| Compound | Space group | System | Method | Remark | Result |
|---|---|---|---|---|---|
| InSe | C2/m | - | rVV10 | doubtful: it relaxed to a cell whose proportions differ from the given one's by over 8% | frequency of the lowest Γ-point optical mode (negative values denote imaginary frequencies) 50.36 cm⁻¹ |
| InGa2SbAs2 | Imm2 | - | r2SCAN | without LO-TO splitting | top zone-centre optical mode 244 cm⁻¹ |
| Tl3ClBr2 | No. 164 | - | LDA | - | G_VRH 8.82 GPa; Young's modulus (Voigt–Reuss–Hill average) 24.01 GPa; elastic stiffness constant C11 41.44 GPa; elastic stiffness constant C12 18.14 GPa; elastic stiffness constant C13 26.77 GPa |
| ScAlSi | I41md | - | PBEsol | - | basal-plane ρλ 53.60 10⁻¹⁶ Ω m²; c-axis resistivity–mean free path product 42.49 10⁻¹⁶ Ω m²; Poisson's ratio (Voigt–Reuss–Hill average) 0.293; longitudinal sound speed in the polycrystalline material 7.087 km s⁻¹; S-wave velocity of the polycrystalline material 3.836 km s⁻¹; θD from elastic constants 486.0 K |
| TlInBr2Cl | No. 1 | - | evGW0@PBEsol | - | calculated energy band gap 2.53 eV |
| wurtzite boron phosphide | - | -0.8% strain applied along the [11-20] axis | LDA | - | energy relative to the unstrained structure 1.023 meV/atom; σ (uniaxial, tension positive) -3.400 GPa |
| KSr4 | No. 166 | - | PBEsol | without LO-TO splitting | top zone-centre optical mode 103 cm⁻¹ |
| Nb4Ti3Mo2 | No. 164 | - | LDA | - | density of electronic states g(E) within roughly 0.2 eV on either side of the Fermi level 1.483 states/eV per atom |
| CaAg2P | No. 8 | - | PET-OMat-S (machine-learned potential) | without LO-TO splitting | top zone-centre optical mode 320 cm⁻¹ |
| BaAl2H2 | No. 164 | - | PET-OMAD-S (machine-learned potential) | - | mean atomic volume 17.7 A^3/atom |
| Ta4CuNiAl4 | No. 38 | - | PET-OMat-S (machine-learned potential) | - | G_VRH 68.08 GPa; Young's modulus (Voigt–Reuss–Hill average) 178.8 GPa; Poisson's ratio (Voigt–Reuss–Hill average) 0.313; longitudinal sound speed in the polycrystalline material 4.942 km s⁻¹; S-wave velocity of the polycrystalline material 2.579 km s⁻¹; θD from elastic constants 344.7 K |
| Cu3AsTe2Se2 | C2 | +3% uniaxial strain along [001] | SevenNet-l3i5 (machine-learned potential) | - | mean atomic volume 24.6 A^3/atom |